First-principles data

| formula | system | method | mean bond length from Re to F [Å] | mean bond length from Re to oxo [Å] | mean bond length from Re to water [Å] | number of hydrogen bonds donated to the outer waters | number of hydrogen bonds accepted from the outer waters |
|---|---|---|---|---|---|---|---|
| [ReO₂F₃(H₂O)](aq) | octahedral, singlet | B3LYP-D4/C-PCM with 12 explicit outer waters | 1.917 | 1.696 | 2.094 | 2 | 1 |